DFT results

Calculations on the etch step (*O)3Si(OH) + HF(g) + NH3(g) → (*O)2SiF(OH) + *OH + NH3(g) (HF breaking the Si-O back bond, with NH3 as the proton's relay) on amorphous SiO2 with an OH coverage of 4.1 nm⁻² (initial first coordination shell of one Si: four O neighbors at 1.60, 1.63, 1.64, 1.64 Å, in-plane cell area 1.45 nm²) with RPBE//r²SCAN+rVV10 (remark: r2SCAN+rVV10 missed its lab check on barriers; a better way to the gas may need less; a higher saddle may lie on the way; one patch of a glass that a learned potential made; one site of one small amorphous model; the saddle covers only a later part of the step; the surface is metastable, as it has a lower form) yield an E_a,overall (largest rise from any state to a later one, incl. desorption) of 1.28 eV.
Calculations on the etch step *RuO + *Cl → RuOCl(g) (the Ru is an adatom, and takes Cl from the terrace) on Ru(0001) with 1.0 Cl per nm² on its terrace (1.01 nm² cell) with RPBE//r²SCAN+rVV10 (remark: not checked against measurements; a higher saddle may lie on the way; a structure isn't fully relaxed; the open-shell product is less sure) yield an E_a,overall (largest rise from any state to a later one, incl. desorption) of 3.96 eV.
Calculations on the etch step *Hf + *OH + HCl(g) → *Hf-Cl + H2O(g) (HCl turning OH into H2O) on hydroxylated m-HfO2(-111) with 2.3 terminal and 2.3 bridging OH/nm² (surface unit cell of 1.31 nm²) with ωB97M-V//r²SCAN+rVV10 (remark: not checked against measurements; a barrierless path may exist; a better way to the gas may need less; a lower path may exist; other bonds change too) yield an E_a,overall (largest rise from any state to a later one, incl. desorption) of 3.15 eV.